Computed values

triclinic Ga2 O12 Te2 Zn3 (#1) was studied in r²SCAN, where its volumetric mass density equals 5.83 g cm⁻³ and its crystal binding energy relative to isolated atoms equals 4.07 eV/atom. Within r²SCAN, tetragonal C1 Li5 Se2 (#87) is found to have a volumetric mass density of 2.57 g cm⁻³, a signed distance to the hull of all other phases (positive above) of 29 meV atom⁻¹ and a crystal binding energy relative to isolated atoms of 3.64 eV/atom. CaTiN2 (P2/c) was studied in r²SCAN, where its volumetric mass density equals 4.11 g cm⁻³, its signed distance to the hull of all other phases (positive above) equals 25 meV atom⁻¹ and its crystal binding energy relative to isolated atoms equals 5.70 eV/atom. Within GGA-PBEsol, rhombohedral Nd1 Sb4 Sn5 (#166) is found to have a volumetric mass density of 6.90 g cm⁻³ and a D(E_F) of 0.60 per eV per atom. NiB2O4 (P6122) was studied in r2SCAN+U, where its volumetric mass density equals 4.35 g cm⁻³ and its signed distance to the hull of all other phases (positive above) equals 85 meV atom⁻¹. Within r²SCAN, orthorhombic Al2 Bi2 Cr2 O9 (#55) is found to have a volumetric mass density of 6.50 g cm⁻³, a signed distance to the hull of all other phases (positive above) of 192 meV atom⁻¹ and a crystal binding energy relative to isolated atoms of 5.12 eV/atom. Within r²SCAN, BaSrGaTaO6 (F-43m) is found to have a volumetric mass density of 7.47 g cm⁻³ and a crystal binding energy relative to isolated atoms of 6.19 eV/atom. Within GGA-PBE, trigonal C3 Nb5 Te4 (#164) is found to have a volumetric mass density of 7.27 g cm⁻³, a signed distance to the hull of all other phases (positive above) of 44 meV atom⁻¹, a crystal binding energy relative to isolated atoms of 6.17 eV/atom and a D(E_F) of 0.29 per eV per atom. monoclinic B11 Be1 C3 (#8) was studied in r²SCAN, where its volumetric mass density equals 2.56 g cm⁻³ and its crystal binding energy relative to isolated atoms equals 6.41 eV/atom. Within r²SCAN, monoclinic Mo1 Na1 S2 (#15) is found to have a volumetric mass density of 4.07 g cm⁻³ and a crystal binding energy relative to isolated atoms of 4.16 eV/atom. Fe4As (R-3m) was studied in r²SCAN, where its volumetric mass density equals 8.14 g cm⁻³, its signed distance to the hull of all other phases (positive above) equals 45 meV atom⁻¹, its crystal binding energy relative to isolated atoms equals 4.31 eV/atom and its D(E_F) equals 0.50 per eV per atom. In experiments on YSF (P4/nmm), the density is 4.79 g/cm³ (tetragonal PbFCl type, X-ray density). tetragonal YSF was studied in r²SCAN, where its volumetric mass density equals 4.78 g cm⁻³, its signed distance to the hull of all other phases (positive above) equals -17 meV atom⁻¹ and its crystal binding energy relative to isolated atoms equals 6.00 eV/atom. cubic Co1 Si1 W1 (#216) was studied in r2SCAN+rVV10, where its volumetric mass density equals 10.74 g cm⁻³, its signed distance to the hull of all other phases (positive above) equals 366 meV atom⁻¹, its crystal binding energy relative to isolated atoms equals 6.08 eV/atom and its D(E_F) equals 1.08 per eV per atom. Within r2SCAN+U+rVV10, CoCr2Br6 (Pnnm) is found to have a volumetric mass density of 4.56 g cm⁻³. cubic Br6 Ra2 Ru1 (#225) was studied in r2SCAN+rVV10, where its volumetric mass density equals 6.46 g cm⁻³, its signed distance to the hull of all other phases (positive above) equals 41 meV atom⁻¹ and its crystal binding energy relative to isolated atoms equals 3.86 eV/atom. triclinic Cl2 F4 Ti1 V1 (#1) was studied in r2SCAN+U, where its volumetric mass density equals 3.22 g cm⁻³ and its signed distance to the hull of all other phases (positive above) equals 98 meV atom⁻¹. tetragonal Ba2 La1 Nb1 O6 (#87) was studied in r²SCAN, where its volumetric mass density equals 6.18 g cm⁻³ and its crystal binding energy relative to isolated atoms equals 6.44 eV/atom. Tl2GeF6 (Fm-3m) was studied in r²SCAN, where its volumetric mass density equals 6.39 g cm⁻³, its signed distance to the hull of all other phases (positive above) equals -52 meV atom⁻¹ and its crystal binding energy relative to isolated atoms equals 3.94 eV/atom. Measurements on B1 H1 O2 (cubic, P-43n) find a density of 2.487 g/cm³ (single crystal). orthorhombic B1 H1 O2 (#33) was studied in r²SCAN, where its volumetric mass density equals 2.64 g cm⁻³, its signed distance to the hull of all other phases (positive above) equals 38 meV atom⁻¹ and its crystal binding energy relative to isolated atoms equals 5.52 eV/atom. hexagonal Mo2 N3 Ti1 (#194) was studied in GGA-PBE, where its volumetric mass density equals 7.83 g cm⁻³, its signed distance to the hull of all other phases (positive above) equals 143 meV atom⁻¹, its crystal binding energy relative to isolated atoms equals 6.32 eV/atom and its D(E_F) equals 0.48 per eV per atom. tetragonal Cd1 Cl4 Fe1 In2 (#82) was studied in r2SCAN+rVV10, where its volumetric mass density equals 4.49 g cm⁻³, its signed distance to the hull of all other phases (positive above) equals 236 meV atom⁻¹ and its crystal binding energy relative to isolated atoms equals 2.91 eV/atom. Within GGA-PBE, rhombohedral Ge1 La2 Te1 (#166) is found to have a volumetric mass density of 6.05 g cm⁻³, a crystal binding energy relative to isolated atoms of 4.93 eV/atom and a D(E_F) of 0.15 per eV per atom. orthorhombic Co1 La4 Li1 O8 (#65) was studied in r2SCAN+U, where its volumetric mass density equals 6.82 g cm⁻³ and its signed distance to the hull of all other phases (positive above) equals -5 meV atom⁻¹. orthorhombic Mn1 O6 Pa2 (#71) was studied in r2SCAN+rVV10, where its volumetric mass density equals 9.10 g cm⁻³ and its crystal binding energy relative to isolated atoms equals 7.31 eV/atom. NaPtSi3 (I4mm) was studied in r²SCAN, where its volumetric mass density equals 5.85 g cm⁻³, its signed distance to the hull of all other phases (positive above) equals 63 meV atom⁻¹, its crystal binding energy relative to isolated atoms equals 4.47 eV/atom and its D(E_F) equals 0.39 per eV per atom. Within r²SCAN, triclinic H1 Lu1 Mo1 O5 (#2) is found to have a volumetric mass density of 6.17 g cm⁻³, a signed distance to the hull of all other phases (positive above) of 8 meV atom⁻¹ and a crystal binding energy relative to isolated atoms of 5.87 eV/atom. SrGa2Te4 (Cccm) was studied in r2SCAN+rVV10, where its volumetric mass density equals 5.33 g cm⁻³, its signed distance to the hull of all other phases (positive above) equals -20 meV atom⁻¹ and its crystal binding energy relative to isolated atoms equals 3.45 eV/atom. Within GGA-PBE, orthorhombic Cr1 Hf1 Si1 (#62) is found to have a volumetric mass density of 9.41 g cm⁻³, a signed distance to the hull of all other phases (positive above) of 8 meV atom⁻¹, a crystal binding energy relative to isolated atoms of 5.62 eV/atom and a D(E_F) of 0.60 per eV per atom. Within r2SCAN+U, trigonal Ba2 Eu1 Ni1 O9 Ta2 (#156) is found to have a volumetric mass density of 8.25 g cm⁻³ and a signed distance to the hull of all other phases (positive above) of 35 meV atom⁻¹. In experiments on Br2 O1 Se1 (phase not stated), the density is 3.5 g/cm³. tetragonal Br2 O1 Se1 (#82) was studied in r2SCAN+D4, where its volumetric mass density equals 3.59 g cm⁻³ and its signed distance to the hull of all other phases (positive above) equals 36 meV atom⁻¹. Within GGA-PBE, LaReSi (P4/nmm) (no spin) is found to have a volumetric mass density of 9.05 g cm⁻³, a crystal binding energy relative to isolated atoms of 5.95 eV/atom and a D(E_F) of 0.80 per eV per atom. rhombohedral Ca2 O1 (#166) was studied in r²SCAN, where its volumetric mass density equals 2.49 g cm⁻³, its crystal binding energy relative to isolated atoms equals 4.30 eV/atom and its D(E_F) equals 0.159 per eV per atom.